crystal; symmetry; system; theory; remark; transverse acoustic velocity vT in polycrystalline form [km/s]; ΘD (elastic) [K]
MnTaMoIr; P-43m; -; DFT-PBEsol; -; 2.481; 337.9
Sr3Fe2O4I2; I4/mmm; -; DFT-PBEsol; -; 2.038; 250.8
ScMn2Zn4; I4/mmm; -; DFT-PBEsol; not the ground state; 2.921; 397.3
MgCd2Hg2Se5; C2; -; PET-MAD-S 1.6 (machine-learned potential); -; 1.550; 169.8
Zn2AlNO2; Cmc21; -; DFT-PBEsol; -; 3.506; 521.4
MoMnGaC; P-3m1; -; DFT-PBEsol; -; 3.529; 512.0
Fr3CuAg2Bi2; C2/m, monoclinic; -; DFT-PBEsol; -; 0.874; 87.24
Ni2BC; Cc, monoclinic; -; PET-OMat-S (machine-learned potential); -; 2.551; 420.7
CsKPdSe2; Imm2, orthorhombic; -; DFT-PBEsol; -; 1.542; 167.0
WCo; Pmma; -; hybrid DFT (HSE06); -; 2.495; 358.7
HfSi3C4; P-43m, cubic; Imm2-ordered, unlike-pair fraction 50%; PET-OMat-S (machine-learned potential); -; 3.903; 569.2
RbCN; Pmmn, orthorhombic; -; DFT (r2SCAN); -; 1.388; 156.6
MgGaAlSe3Te; P1, triclinic; -; DFT-PBEsol; -; 2.012; 223.2
CdHgSSe; Ima2; -; PET-OMat-S (machine-learned potential); -; 1.583; 173.6
CrV2CN2; I4/mmm, tetragonal; -; DFT-PBEsol; not the ground state; 5.000; 811.1
ScZnAlSn; Pmmm, orthorhombic; -; hybrid DFT (HSE06); -; 2.729; 339.6
FeNi5; P4/mmm, tetragonal; -; DFT-PBEsol; -; 3.395; 515.0
ScAgZn6; Cmmm; Cmmm order; PET-OMat-S (machine-learned potential); -; 1.767; 233.1
Ag2HgGeSe2Te2; P1, triclinic; -; PET-OMAD-S (machine-learned potential); -; 1.179; 129.7
CsAlSe2; C2/c, monoclinic; in the unit cell of CsGaSe2; DFT (r2SCAN); -; 1.422; 144.2
Ti3NbRu3Co; P4mm, tetragonal; -; DFT (r2SCAN); -; 3.435; 468.4
BaMgAg2Al; F222; F222 order; PET-OMAD-S (machine-learned potential); -; 1.504; 174.5
FeCo8; I4/mmm, tetragonal; -; DFT-PBEsol; -; 3.445; 523.0
YCo; Cmcm, orthorhombic; -; DFT (r2SCAN); -; 2.038; 250.8
K2HgSiTe4; P4/nbm, tetragonal; P-42m-ordered, unlike-pair fraction 100%; SevenNet-0 (machine-learned potential); -; 0.970; 99.26
Mg2Hg2S3Se; Cmm2; -; GAM; -; 1.922; 215.1
BeCuGaSe3; Cm; Cm order with 57% unlike pairs; PET-OMat-S+D3(BJ) (machine-learned potential); -; 2.490; 305.2
Ta2RhPt; Cmmm, orthorhombic; -; DFT (r2SCAN); -; 2.506; 332.1
NbCo3NiAg; Cm; Cm order with 42% unlike pairs; MACE-MPA-0 (machine-learned potential); -; 3.031; 431.1
Mn2FeNi2CoAl2; P-4m2, tetragonal; -; DFT-PBEsol; -; 3.680; 542.6
MnFe3N4; Pc, monoclinic; -; MACE-MPA-0 (machine-learned potential); -; 1.560; 248.5
La2PAs; Fd-3m, cubic; -; PET-OMat-S (machine-learned potential); -; 2.625; 283.9